DFT results

crystal	symmetry	functional	result
Ni(CN)Cl	Immm	DFT-r2SCAN	enthalpy of formation -0.1 eV per atom
LaPtAuSi₂	I4mm	DFT-r2SCAN	magnetic moment per atom 0.0 μB/atom
Cs3Sn2I9	R3m	r2SCAN+rVV10	magnetic moment per atom 0.0 μB/atom
IrSeBr	Pnma	r2SCAN+rVV10	theoretical band gap 0.5 eV
ScTa₃Rh₄	P4/mmm	DFT-PBE	enthalpy of formation -0.5 eV per atom
YFe₂O₄	P2/c	DFT-r2SCAN	enthalpy of formation -2.3 eV per atom
LaNb₃O₆	P6̄2m	G0W0@r2SCAN	offset of the lowest direct bandgap above the fundamental bandgap in one-shot GW before excitonic corrections 0.57 eV
Sr₃Mg₉As₈	P3̄m1	DFT-r2SCAN	ρ_calc 3.71 g/cc; E_compound − E_competing phases 27 meV atom⁻¹; cohesive energy per atom 3.23 eV per atom